Simulation summary

[PBEsol on HSE06 geometries] baddeleyite-type HfO2, S-Y pair (S_{O}–Y_{Hf}), charge 0, spin 1/2, on the O site with 3 Hf at a mean 2.08 Å, about C1 symmetry, nucleus: Hf with 6 O at 2.07 to 2.19 Å and 1 S at 2.46 Å, 2.46 Å from the atom with the most spin (remark: this charge is never the stable one): N↑ − N↓ in the atom's Voronoi cell = 0.002 electrons